{"compound": "ScGeTe", "space_group": "P4/nmm, #129", "system": "(1 0 0) surface, 17.2 Å film", "method": "DFT (r2SCAN)", "work function [eV]": 4.56}
{"compound": "LaRh4Ge2", "space_group": "P4_2/mnm, #136", "system": "(1 0 0) surface, 11.6 Å film", "method": "BEEF-vdW", "work function [eV]": 4.59}
{"compound": "SrLa2", "system": "(110) slab, about 8 Å thick", "method": "DFT (PBEsol)", "work function [eV]": 2.77}
{"compound": "UHg2", "space_group": "P6/mmm", "system": "(11-20) surface, 10.1 Å film", "method": "DFT (PBEsol)", "work function [eV]": 4.07}
{"compound": "VO2", "space_group": "P-1", "system": "(010) surface, 15.0 Å film", "method": "DFT (r2SCAN)", "work function [eV]": 5.21, "lab value": "VO2 (P21/c): work function = 4.81 eV"}
{"compound": "Y4RuCu3", "system": "(110) slab, about 7 Å thick, with Zn for the outermost Cu", "method": "DFT (r2SCAN)", "work function [eV]": 3.66}
{"compound": "Cu3In2", "space_group": "P-3m1, #164", "system": "(0001) surface, 21.5 Å film", "method": "DFT (LDA)", "work function [eV]": 4.29}
{"compound": "HfTaMn2", "space_group": "P4/mmm", "system": "(110) surface, 8.7 Å film", "method": "hybrid DFT (HSE06)", "remark": "doubtful", "work function [eV]": 4.53}